clean (111) surface of Cu2O, C atom (in C4H10AlO; bonded to 3 H and Al) of reacted AlMe2(OiPr) (split into C4H10AlO (on Cu and O) and CH3 (on O)), adsorbate coverage of 0.81 per nm² by HSE06 ΔSCF on r2SCAN+rVV10 geometries (remark: not checked against measurements; another termination may be more stable; the surface is metastable, as it has a lower form; includes a rearrangement of the slab; other products may be lower) -> core-level C 1s binding-energy shift (relative to C bonded to 3 H and Al in gaseous AlMe2(OiPr)) -1.00 eV
Hf2Si2O5N2 in non-crystalline form, reaction Si-N + H2 → Si-H + H-N of one molecule with one Si-N bond, at one 1.68 Å bond picked as typical, with the attacked Si bonded to 2 O and 2 N, and the leaving N to 2 Si and 1 Hf at angles of 126° and 134° to the bond by r2SCAN+rVV10 (remark: a learned potential made the glass; the attacked bond doesn't fully break; a higher saddle may lie on the way) -> zero-point correction to the transition-state energy (relative to the free gas and the empty glass) 0.15 eV